According to DFT (LDA), HP3-SiS₂ (remark: doubtful: it includes the strain energy of another functional's geometry) has an energy relative to the Ibam phase of -15.61 meV atom⁻¹.